DFT results

With DFT-LDA, we obtain for the (101) surface of Co4Zn in I4/m, tetragonal (8.9 Å slab) (remark: doubtful: it includes the strain energy of another functional's geometry) a specific surface energy of 3.45 J/m2. Calculations on a Ti-for-Bi substitution in rhombohedral BiAlO3 in R3c, rhombohedral (sublattice concentration 1/8) with DD-r²SCANH (remark: doubtful) yield a calculated largest Eg near the Fermi energy of 3.341 eV. With r²SCAN+D3(BJ), we obtain for ordered In0.75Ga0.25Te0.25Se0.75 in Pmn21, orthorhombic a calculated largest Eg near the Fermi energy of 0.857 eV and a calculated energy gap between occupied and unoccupied states of 0.857 eV. With rSCAN, we obtain for Ta3Si2 in P4/mbm, tetragonal an electronic DOS in a window of about ±0.4 eV centered on the Fermi energy of 0.513 states/eV per atom. Calculations on CdHg2Se3 in Cc with r²SCAN yield a minimum nearest-neighbour distance of 2.655 Å. With r²SCAN, we obtain for TaPt2 in Immm, orthorhombic an a-axis lattice constant of 2.827 Å, a b-axis lattice constant of 3.928 Å, a lattice parameter c of 8.532 Å, a volumetric mass density of 20.02 g/cm^3, a mean nearest-neighbour distance of 2.792 Å and a minimum nearest-neighbour distance of 2.791 Å. With rVV10, we obtain for a 2D sheet of TlCuS in P4/nmm, tetragonal (1-layer slab) an ionisation energy of 3.41 eV. With BEEF-vdW, we obtain for a N-for-C substitution (site 1 of 2) in Zr5C4O in C2/m, monoclinic (sublattice concentration 1/12) an electronic DOS in a window of about ±0.4 eV centered on the Fermi energy of 0.307 states/eV per atom.